Formula & Space group & Theory & Result \\
\hline
Rh4CuAl5 & P4/mmm & r²SCAN & average Bader volume per Rh atom 21.7 Å3; average Bader volume per Cu atom 17.3 Å3; average Bader volume per Al atom 5.5 Å3 \\
orthorhombic SnVMg$_{14}$ & Amm2, no. 38 & r²SCAN & average Bader volume per Mg atom 15.7 Å3; average Bader volume per V atom 51.3 Å3; average Bader volume per Sn atom 48.2 Å3 \\
K4La3ScS8 & R-3m & r2SCAN+rVV10 & average Bader volume per K atom 21.3 Å3; average Bader volume per La atom 21.2 Å3; average Bader volume per Sc atom 11.0 Å3; average Bader volume per S atom 34.5 Å3 \\
trigonal Ti$_{3}$SeBr$_{4}$Cl$_{3}$ & P3, no. 143 & r2SCAN+U+rVV10 & average Bader volume per Ti atom 10.2 Å3; average Bader volume per Se atom 32.6 Å3; average Bader volume per Br atom 32.7 Å3; average Bader volume per Cl atom 29.5 Å3 \\
triclinic C$_{16}$H$_{20}$CuN$_{4}$O$_{6}$ & P$\bar{1}$, no. 2 & r2SCAN+rVV10 & average Bader volume per N atom 11.5 Å3; average Bader volume per H atom 5.2 Å3; average Bader volume per Cu atom 12.1 Å3; average Bader volume per C atom 9.3 Å3; average Bader volume per O atom 17.0 Å3 \\
monoclinic Rb$_{4}$FrF$_{5}$ & C2/m, no. 12 & r²SCAN & average Bader volume per Fr atom 38.4 Å3; average Bader volume per Rb atom 26.6 Å3; average Bader volume per F atom 18.4 Å3 \\
Tm2O2(CN2) & P-3m1 & r²SCAN & average Bader volume per Tm atom 12.5 Å3; average Bader volume per C atom 7.2 Å3; average Bader volume per O atom 12.8 Å3; average Bader volume per N atom 17.1 Å3 \\
triclinic C$_{11}$H$_{13}$CuN$_{5}$O$_{4}$ & P$\bar{1}$, no. 2 & r2SCAN+rVV10 & average Bader volume per Cu atom 9.3 Å3; average Bader volume per C atom 7.3 Å3; average Bader volume per O atom 15.0 Å3; average Bader volume per N atom 15.2 Å3; average Bader volume per H atom 5.9 Å3 \\
monoclinic Na$_{2}$NbO$_{6}$As & C2/c, no. 15 & r²SCAN & average Bader volume per Na atom 8.8 Å3; average Bader volume per Nb atom 9.3 Å3; average Bader volume per As atom 8.0 Å3; average Bader volume per O atom 16.6 Å3 \\
SrCaFeO4 & I4mm & r2SCAN+U & average Bader volume per Sr atom 15.6 Å3; average Bader volume per Ca atom 12.2 Å3; average Bader volume per Fe atom 6.5 Å3; average Bader volume per O atom 13.4 Å3 \\
orthorhombic FeCrSi & Cmmm, no. 65 & r²SCAN & average Bader volume per Cr atom 10.2 Å3; average Bader volume per Fe atom 11.3 Å3; average Bader volume per Si atom 11.6 Å3 \\
Cl$_{6}$Cu$_{2}$NaSb & No. 148 & r2SCAN+rVV10 & average Bader volume per Na atom 8.9 Å3; average Bader volume per Cu atom 16.4 Å3; average Bader volume per Sb atom 18.9 Å3; average Bader volume per Cl atom 29.4 Å3 \\
monoclinic ScTmLi$_{2}$Se$_{4}$ & P2/m, no. 10 & r²SCAN & average Bader volume per Li atom 4.0 Å3; average Bader volume per Tm atom 14.7 Å3; average Bader volume per Sc atom 10.8 Å3; average Bader volume per Se atom 34.7 Å3 \\
tetragonal Pd$_{9}$NiMg$_{2}$ & P4/mmm, no. 123 & r²SCAN & average Bader volume per Mg atom 5.3 Å3; average Bader volume per Ni atom 11.2 Å3; average Bader volume per Pd atom 17.3 Å3 \\
rhombohedral Fe$_{7}$Zr$_{6}$ & R$\bar{3}$m, no. 166 & r²SCAN & average Bader volume per Zr atom 16.7 Å3; average Bader volume per Fe atom 16.1 Å3 \\
triclinic HfHg$_{2}$Cl$_{5}$ & P$\bar{1}$, no. 2 & r2SCAN+rVV10 & average Bader volume per Hg atom 29.6 Å3; average Bader volume per Hf atom 11.6 Å3; average Bader volume per Cl atom 29.9 Å3 \\
orthorhombic Pd$_{6}$TiMg$_{5}$ & Cmmm, no. 65 & r²SCAN & average Bader volume per Mg atom 5.5 Å3; average Bader volume per Ti atom 10.1 Å3; average Bader volume per Pd atom 25.2 Å3 \\
tetragonal PtFe$_{2}$Ta & I$\bar{4}$m2, no. 119 & r²SCAN & average Bader volume per Ta atom 13.2 Å3; average Bader volume per Fe atom 11.7 Å3; average Bader volume per Pt atom 19.6 Å3 \\
cubic HgNa$_{6}$Cl$_{8}$ & Fm$\bar{3}$m, no. 225 & r²SCAN & average Bader volume per Na atom 9.2 Å3; average Bader volume per Hg atom 19.7 Å3; average Bader volume per Cl atom 34.4 Å3 \\
tetragonal Ru$_{2}$Sc$_{3}$Ca & P4/mmm, no. 123 & r²SCAN & average Bader volume per Ca atom 19.5 Å3; average Bader volume per Sc atom 14.6 Å3; average Bader volume per Ru atom 28.5 Å3 \\
monoclinic CsAcC$_{2}$O$_{6}$ & C2/c, no. 15 & r²SCAN & average Bader volume per Cs atom 35.3 Å3; average Bader volume per Ac atom 22.2 Å3; average Bader volume per C atom 3.3 Å3; average Bader volume per O atom 17.1 Å3 \\
tetragonal PdRuY$_{2}$ & P4/mmm, no. 123 & r²SCAN & average Bader volume per Y atom 14.9 Å3; average Bader volume per Ru atom 26.0 Å3; average Bader volume per Pd atom 25.9 Å3 \\
monoclinic IrCo$_{2}$La$_{8}$ & C2/m, no. 12 & r²SCAN & average Bader volume per La atom 32.7 Å3; average Bader volume per Co atom 26.3 Å3; average Bader volume per Ir atom 32.6 Å3 \\
triclinic V$_{3}$P$_{4}$O$_{14}$ & P$\bar{1}$, no. 2 & r2SCAN+U+rVV10 & average Bader volume per V atom 9.2 Å3; average Bader volume per P atom 2.8 Å3; average Bader volume per O atom 14.0 Å3 \\
orthorhombic FeSc$_{3}$ & Cmcm, no. 63 & r²SCAN & average Bader volume per Sc atom 15.9 Å3; average Bader volume per Fe atom 32.3 Å3 \\
cubic Co$_{4}$ZrY & F$\bar{4}$3m, no. 216 & r²SCAN & average Bader volume per Y atom 13.7 Å3; average Bader volume per Zr atom 14.6 Å3; average Bader volume per Co atom 14.8 Å3 \\
monoclinic CrSe$_{3}$ & P2$_{1}$/m, no. 11 & r2SCAN+rVV10 & average Bader volume per Cr atom 10.5 Å3; average Bader volume per Se atom 26.8 Å3 \\
orthorhombic Al$_{3}$GaY$_{3}$ & Imm2, no. 44 & r²SCAN & average Bader volume per Y atom 18.4 Å3; average Bader volume per Ga atom 29.4 Å3; average Bader volume per Al atom 25.3 Å3 \\
La2NiAl7Ge4 & P-421m & r²SCAN & average Bader volume per La atom 22.2 Å3; average Bader volume per Ni atom 30.5 Å3; average Bader volume per Al atom 10.9 Å3; average Bader volume per Ge atom 30.6 Å3 \\
tetragonal Ag$_{3}$Ti$_{4}$ & I4/mmm, no. 139 & r²SCAN & average Bader volume per Ti atom 14.0 Å3; average Bader volume per Ag atom 20.3 Å3 \\
monoclinic TiBaLiF$_{6}$ & C2/c, no. 15 & r2SCAN+U & average Bader volume per Li atom 2.9 Å3; average Bader volume per Ba atom 26.0 Å3; average Bader volume per Ti atom 8.0 Å3; average Bader volume per F atom 16.2 Å3 \\
cubic Zn$_{4}$RhMg & F$\bar{4}$3m, no. 216 & r²SCAN & average Bader volume per Mg atom 5.7 Å3; average Bader volume per Rh atom 22.3 Å3; average Bader volume per Zn atom 14.3 Å3 \\